Calculated properties

## cubic ScTiCo<sub>4</sub> (No. 216)
DFT (r2SCAN) results
net magnetic moment: 0.66 μB/atom